Calculated properties

Compound	Symmetry	Theory	Result
As2 Eu1 Mg2	P-3m1	DFT-PBE	maximum local magnetic moment 6.80 Bohr magnetons; magnetization 0.67 T; magnitude of the spin polarisation of the Fermi-level density of states 100 %; lowest energy among non-FM spin configurations, referenced to FM 1 meV per magnetic atom
Na1 Sc1 Se2	R-3m	HSEsol	calculated direct band gap 3.00 eV; density 4.19 g/cm³; energy relative to competing phases -136 meV per atom
B2S2O9	C2	r2SCAN+rVV10	V/N 10 A^3/atom
F11 Li7 Zn2	P1	DFT-r2SCAN	density 3.42 g/cm³; energy relative to competing phases 32 meV per atom; cohesive energy per atom 4.15 eV per atom